DFT results

Q: What does r2SCAN ΔSCF on r2SCAN+rVV10 geometries give for a surface Cu atom (bonded to 9 Cu, and to Si and Br of the adsorbate; 0.1 Å above the adsorbate-free surface's top heavy atom) beside reacted SiH2Br2 (split into BrH2Si (on Cu) and Br (on Cu)) on bare Cu(111) (coverage 1.14 per nm²) (remark: its lab check passed, but had no case like this; other products may be lower)?
A: The BE(Cu 2p3/2) relative to the Fermi edge with single-line experimental calibration is 932.81 eV, the Cu 2p3/2 BE shift from the substrate signal is 0.01 eV, the Cu 2p3/2 initial-state shift vs. the substrate line is -0.07 eV and the core-hole screening contribution to the Cu 2p3/2 BE shift relative to the substrate signal is 0.08 eV.